Calculated properties

We ran DFT (r2SCAN) on CrPS [P2₁3] and found that its electron effective mass is 2.70 m_e. When RhNiCa₂O₆ [C2/m] is calculated with r2SCAN+U, the average Ca Bader charge is 1.62 e, the average Ni Bader charge is 1.41 e, the average Rh Bader charge is 1.95 e and the average O Bader charge is -1.10 e. We ran r2SCAN+rVV10 shifted to the HSE06 gap on MgKAsSe₃ [P2₁/m] and found that its calculated optical absorption onset relative to E_g is 0.40 eV, its threshold energy for direct absorption of 10 per micrometer is 2.37 eV, its α_dir(589 nm) is 2.6 per μm and its ideal solar conversion efficiency of a 0.5 micron thick PV cell without phonon-assisted absorption is 16.8 %. When Na2CdGe2S6 [Cc] is calculated with DFT (r2SCAN), the average QTAIM atomic volume of Na is 10.7 Å3, the average QTAIM atomic volume of Cd is 19.8 Å3, the average QTAIM atomic volume of Ge is 12.6 Å3 and the average QTAIM atomic volume of S is 33.6 Å3.